Q: What does transition-state theory on HSE06-D3(BJ)//r²SCAN+rVV10 with a CCSD(T) cluster correction give for the reaction AsH3(g) → AsH2* + H* (dissociative adsorption) at the two atoms of one dimer (bare Si and bare Si) on Si(001)-(2×1):Cl surface, apart from the reacting sites (2.36 nm² supercell) (remark: r2SCAN+rVV10 missed its lab check on barriers)?
A: The log10 of the reaction rate per free site in s⁻¹ from the gas at 1 Torr and 800 °C is 4.4, the log10 of the reaction rate per free site in s⁻¹ from the gas at 1 Torr and 1000 °C is 4.1, the lg(k/s⁻¹), adsorbed state → TS, at 400 °C is 7.8, the lg(k/s⁻¹), adsorbed state → TS, at 600 °C is 8.9, the lg(k/s⁻¹), adsorbed state → TS, at 800 °C is 9.6 and the lg(k/s⁻¹), adsorbed state → TS, at 1000 °C is 10.1.

Q: What does transition-state theory on HSE06-D3(BJ)//r²SCAN+rVV10 with a ωB97M-V cluster correction give for the reaction SnCl2(g) + H* → SnHCl2* (insertion in a surface bond) at a surface Ge atom next to Ge on hydrogen-terminated Si(001)-2×1 surface (cell area 2.36 nm²) (remark: not checked against measurements)?
A: The log10 of the reaction rate per free site (s⁻¹) from the gas phase at 1 Torr and 400 °C is -5.3, the log10 of the reaction rate per free site (s⁻¹) from the gas phase at 1 Torr and 600 °C is -3.6, the log10 of the reaction rate per free site (s⁻¹) from the gas phase at 1 Torr and 800 °C is -2.6, the log10 of the reaction rate per free site (s⁻¹) from the gas phase at 1 Torr and 1000 °C is -1.8, the log10(kf/s⁻¹) at 400 °C starting from the adsorbed pre-reaction complex is 1.6 and the log10(kf/s⁻¹) at 600 °C starting from the adsorbed pre-reaction complex is 4.2.